compound & symmetry & theory & remark & result \\
\hline
ScIn2N3 & Immm & PET-OMat-S (machine-learned potential) & - & modulus of rigidity (Hill average) 95.37 GPa; E_Hill 240.7 GPa; Poisson's ratio (Voigt–Reuss–Hill average) 0.262; speed of sound (longitudinal, polycrystalline) 6.511 km/s; transverse acoustic velocity vT in polycrystalline form 3.698 km/s; Debye temperature (elastic) 526.5 K \\
CrNi4 & I4/m & MACE-MPA-0 (machine-learned potential) & - & modulus of rigidity (Hill average) 99.93 GPa; E_Hill 257.8 GPa; C11 312.3 GPa; C12 134.4 GPa; C13 165.6 GPa; C33 285.4 GPa \\
SiBiTe3 & P-31m & rev-vdW-DF2 & - & modulus of rigidity (Hill average) 11.89 GPa; E_Hill 30.31 GPa; C11 56.38 GPa; C12 20.67 GPa; C13 11.38 GPa; C33 23.84 GPa \\
W2Mo2S2Te5Se & Cm & PET-OMat-S+D3(BJ) (machine-learned potential) & - & modulus of rigidity (Hill average) 28.97 GPa; E_Hill 72.30 GPa; highest Γ-point phonon frequency of the simulation cell 375.0 cm^-1; mixing enthalpy with respect to Pm WMoSSe3 and Pm WMoSTe3 1.564 meV/atom; Poisson's ratio (Voigt–Reuss–Hill average) 0.248 \\
LaAg8Zn4 & I4/mmm & MACE-MPA-0 (machine-learned potential) & - & modulus of rigidity (Hill average) 18.59 GPa; E_Hill 51.56 GPa; C11 124.5 GPa; C12 53.65 GPa; C13 51.10 GPa; C33 122.3 GPa \\
Ba3Mg4Au4 & Immm & SevenNet-0 (machine-learned potential) & - & modulus of rigidity (Hill average) 14.19 GPa; E_Hill 37.73 GPa; Poisson's ratio (Voigt–Reuss–Hill average) 0.329; speed of sound (longitudinal, polycrystalline) 2.827 km/s; transverse acoustic velocity vT in polycrystalline form 1.427 km/s; Debye temperature (elastic) 156.7 K \\
Cd3Se2S & F222 & Stillinger-Weber (force field) & - & modulus of rigidity (Hill average) 34.25 GPa; E_Hill 85.33 GPa; Poisson's ratio (Voigt–Reuss–Hill average) 0.246; speed of sound (longitudinal, polycrystalline) 4.312 km/s; transverse acoustic velocity vT in polycrystalline form 2.504 km/s; Debye temperature (elastic) 276.7 K \\
PbFe2HfO6 & Amm2 & SevenNet-0 (machine-learned potential) & not the ground state & modulus of rigidity (Hill average) 21.08 GPa; E_Hill 57.30 GPa; Poisson's ratio (Voigt–Reuss–Hill average) 0.359 \\
La4Al3GaO12 & P-1 & MACE-MPA-0 (machine-learned potential) & doubtful: the cell is unstable against strain in DFT & modulus of rigidity (Hill average) 101.0 GPa; E_Hill 256.4 GPa; Poisson's ratio (Voigt–Reuss–Hill average) 0.270; speed of sound (longitudinal, polycrystalline) 7.000 km/s; transverse acoustic velocity vT in polycrystalline form 3.932 km/s; Debye temperature (elastic) 578.5 K \\
CsTlO2 & C2/m & HSE06 hybrid DFT & - & modulus of rigidity (Hill average) 16.26 GPa; E_Hill 45.79 GPa; Poisson's ratio (Voigt–Reuss–Hill average) 0.408; speed of sound (longitudinal, polycrystalline) 3.511 km/s; transverse acoustic velocity vT in polycrystalline form 1.387 km/s; Debye temperature (elastic) 178.1 K \\
BeSiP2 & Pmn2_1 & SOGGA11 & - & modulus of rigidity (Hill average) 60.02 GPa; E_Hill 149.4 GPa; Poisson's ratio (Voigt–Reuss–Hill average) 0.244; speed of sound (longitudinal, polycrystalline) 8.445 km/s; transverse acoustic velocity vT in polycrystalline form 4.912 km/s; Debye temperature (elastic) 637.0 K \\
HfV2O6 & C2/m & MACE-MPA-0 (machine-learned potential) & - & modulus of rigidity (Hill average) 36.92 GPa; E_Hill 100.3 GPa; Poisson's ratio (Voigt–Reuss–Hill average) 0.358; speed of sound (longitudinal, polycrystalline) 5.863 km/s; transverse acoustic velocity vT in polycrystalline form 2.754 km/s; Debye temperature (elastic) 380.5 K \\
CsAgTeCl6 & P312 & DFT (PBEsol) & - & modulus of rigidity (Hill average) 3.71 GPa; E_Hill 10.15 GPa; C11 22.10 GPa; C12 14.48 GPa; C13 9.53 GPa \\
Au2AsPO8 & P-4 & MACE-MPA-0 (machine-learned potential) & - & modulus of rigidity (Hill average) 30.91 GPa; E_Hill 74.39 GPa; highest Γ-point phonon frequency of the simulation cell 894.8 cm^-1; mixing enthalpy with respect to I-4 AuAsO4 and I-4 AuPO4 3.253 meV/atom; Poisson's ratio (Voigt–Reuss–Hill average) 0.203; speed of sound (longitudinal, polycrystalline) 3.669 km/s \\
HgZn2SeTe2 & Pm & Stillinger-Weber (force field) & - & modulus of rigidity (Hill average) 22.13 GPa; E_Hill 58.91 GPa; Poisson's ratio (Voigt–Reuss–Hill average) 0.331 \\
InAl2B2As5 & R3m & PET-OMAD-S+D3(BJ) (machine-learned potential) & - & modulus of rigidity (Hill average) 38.97 GPa; E_Hill 100.7 GPa; C11 121.7 GPa; C12 50.00 GPa; C13 50.29 GPa; C33 196.5 GPa \\